formula; symmetry; functional; result
PtIrAgCu; No. 156; MACE-MPA-0 (machine-learned potential); "polycrystalline shear modulus in the Voigt-Reuss-Hill approximation 59.21 GPa; isotropic Young's modulus in the Voigt–Reuss–Hill (VRH) scheme 159.4 GPa; C11 300.2 GPa; C12 156.5 GPa; C13 105.6 GPa; C33 241.7 GPa"
Pd2Ge; No. 194; GGA-PBE; cell volume per atom 15 Å³ per atom